Computed values

SiHCl3 adsorbate on the clean (111) surface of palladium, coverage 0.95 per nm², reacted: split into SiCl3 (on Pd) and H (on Pd), 1 Si-H bond opened | r2SCAN+rVV10 (remark: this method missed its lab check; other products may be lower) | reactive chemisorption energy, gas-phase reference (negative = exothermic) -2.62 eV
4H-SiC, substitutional selenium impurity at the carbon site (SeC), 4H polytype, charge +1, spin 1/2, on the hexagonal site of C, about Cs symmetry, nucleus: C with 4 Si at 1.84 to 1.89 Å, 1.84 Å from the atom with the most spin, mean of 2 alike | DD-PBE0 on HSE06 geometries | isotropic HFCC for ¹³C 19.2 MHz | ¹³C anisotropic hyperfine parameter b (A∥ = a + 2b) 1.74 MHz | Voronoi spin population of the atom 0.025 electrons
(2×2) adatom and rest-atom reconstruction of bare Si(111), C atom (bonded to 3 H and O) of intact adsorbed MeOH, coverage 0.65 × 10¹⁴ cm⁻² | PBEsol ΔSCF on r2SCAN+rVV10 geometries (remark: the real surface's full reconstruction is left out; less sure, as electrons probably drifted into a level that the hole pulls down) | BE(C 1s) relative to E_vac of the surface prior to adsorption (single-line experimental calibration) 292.38 eV
MoC [No. 187], Fe in solid solution, rich limits from the elemental reference phases or the onset of spontaneous vacancy formation, neglecting secondary compound phases | optB86b-vdW on r2SCAN geometries (remark: the same calculation in r2SCAN missed its lab check) | equilibrium activation energy for diffusion by the Mo vacancy mechanism, relative to its most stable site (Mo-rich limit) 9.06 eV | equilibrium E_a for Mo-vacancy-assisted diffusion from the ground-state site, C-rich 8.61 eV
an In dangling bond (backed by two P and one O) near the interface of Al2O3 on In-terminated InP(001), 0.5 Å into the InP from interface 1, the upper cation-terminated (001) face of InP against Al2O3, total charge 0, reaction: In• + HCl → In-Cl + H | HSE (remark: one path at one site in one model; the released atom ends up bonded, not free; a higher saddle may be missing; not checked against measurements) | apparent activation energy relative to the separated neutral dangling bond and gas-phase HCl 0.71 eV
GaN(0001), with three Cl for every four top Ga atoms, ligand transfer Cl* + Al(CH3)3 → CH3* + AlCl(CH3)2, which hands CH3 to a top Ga atom (originally bonded to 3 N and 2 Cl), 1.05 nm² cell | rev-vdW-DF2//r2SCAN+rVV10 (remark: r2SCAN+rVV10 missed its lab check on barriers; the polar slab has an unscreened field; the saddle may be that of another motion) | activation energy from the initial state 0.84 eV | transition-state energy relative to the separated reactants 0.43 eV | reverse activation barrier relative to the adsorbed products 1.21 eV | overall activation barrier including product desorption (maximum energy increase from any state to a subsequent one) 0.84 eV
InAl3P4 [No. 215], substitutional nickel impurity at the aluminum site (NiAl), ordered phase of the alloy | r²SCAN | shortest Ni–P bond length, q = +2 2.22 angstrom | off-center distance of the Ni dopant, charge state +2 0.01 angstrom | shortest Ni–P bond length, q = 0 2.28 angstrom | off-center distance of the Ni dopant, charge state 0 0.00 angstrom | shortest Ni–P bond length, q = -1 2.30 angstrom | off-center distance of the Ni dopant, charge state -1 0.13 angstrom
interstitial H near the interface of Si4O5N2 on Si(001), 1.3 Å into the Si from interface 1, bonded to 1 N at charge +1, bonded to 1 Si at charge -1 | r²SCAN (remark: one site in one model; a metastable level in HSE06; its rebonding leaves an atom further out short of a bond; the same calculation in HSE06 missed its lab check) | trap energy E_T − E_V for the 0/-1 transition, referenced to the Si valence band 0.30 eV